formula & space group & theory & result \\
\hline
Rb3Br2Cl & P-3m1 & r2SCAN+rVV10 & computed min. direct gap 4.95 eV \\
orthorhombic Sc3AlO & Cmmm & r²SCAN & Drude plasma energy ħΩ_p 2.59 eV; r.m.s. Fermi speed 2.94 ×10⁵ m/s; ρ0 × λ 22.6 ×10⁻¹⁶ Ω m²; lowest plasma frequency ωp 2.42 eV; maximum plasma frequency 2.70 eV; resistivity–mean free path product along the best axis 19.8 ×10⁻¹⁶ Ω m² \\
AgPF6 & R-3m & r2SCAN+rVV10 & crystal density 4.59 g/cm³ \\
monoclinic BaCeGeO5 & C2/c & HSE & computed min. direct gap 4.20 eV; computed energy gap including spin-orbit interaction 4.07 eV; computed SOC-corrected minimum direct gap 4.07 eV \\
orthorhombic LaAuIn2 & Cmcm & r²SCAN & volume-normalised absorption cross-section of a small spherical particle in water over 400–700 nm 14 μm²/μm³; volume-normalised absorption cross-section of a small spherical particle in water over 700–1350 nm 3.8 μm²/μm³ \\
monoclinic Sc2MoC2 & C2/c & r²SCAN & unscreened Drude plasma frequency ħω_p 3.02 eV; minimum principal-axis bare plasma energy ħω_p,min 2.69 eV; lowest bulk plasmon energy 16.69 eV; αs (opaque sample) 52 %; daylight transmittance of a 10 nm film 43 %; width of the hyperbolic region 0.00 eV \\
rhombohedral Gd6BCl12 & R-3 & r2SCAN+rVV10 & spontaneous magnetization 0.98 T \\
hexagonal LaCuZn4 & P-6m2 & r²SCAN & B0 87 GPa \\